| Compound | System | Theory | Remark | Result |
|---|---|---|---|---|
| Th at the Σ11 (113)[1-10] symmetric tilt grain boundary of fcc Ir | one solute per 0.86 nm² of boundary area | DFT (PBEsol) | the same calculation in r2SCAN missed its lab check | minimum segregation energy over all sites, relative to a substitutional site in bulk Ir (negative if bound) -1.17 eV |
| Rh_6 cluster on the clean TiN(100) surface | lowest-energy structure found, unreacted with the surface | DFT (PBEsol) | the same calculation in r2SCAN+rVV10 missed its lab check; a larger cell may hold a lower, longer shape | island binding energy per atom with respect to well-separated adatoms (> 0 if bound) 0.87 eV; detachment energy of one atom to an isolated adatom 0.88 eV; formation energy per atom with respect to bulk metal 1.28 eV; mean adsorption energy per atom relative to free atoms (positive = exothermic) 5.40 eV; energy to split into supported clusters of 4 and 2 atoms 1.93 eV; energy to split into supported clusters of 3 and 3 atoms 1.98 eV |
| InGaZnO4 (amorphous, low density, 5.24 g/cm³) | O atom (neighbours Ga at 1.81 Å (which has 3 O), Zn at 1.94 Å (4 O), Zn at 1.95 Å (4 O); 2.88 Å from the defect) at an O vacancy (charge +1; the missing O was bonded to 2 Ga and 1 Zn; nearest metals Ga at 1.7 Å, Ga at 1.8 Å, Zn at 3.3 Å, Ga at 3.9 Å and In at 3.9 Å) | LAK on r2SCAN geometries | not checked against measurements; a learned potential made the glass; this form is never the stable one in HSE06 | contact hyperfine parameter for O-17 -44.0 MHz; ¹⁷O hyperfine principal value (smallest in magnitude) -33.1 MHz; ¹⁷O hyperfine coupling Ayy (intermediate-magnitude principal value) -33.7 MHz; oxygen-17 principal hyperfine parameter A of largest magnitude -65.3 MHz |
| non-crystalline In–Ga–Zn oxide with [In]:[Ga]:[Zn] = 4:1:1 | O atom (bonded to 3 In and 1 Zn at 2.04 to 2.19 Å), undefected host, quenched structure no. 1 | LAK on r2SCAN geometries | such values missed their lab check; a learned potential made the glass | ¹⁷O quadrupolar coupling constant C_Q -2.01 MHz |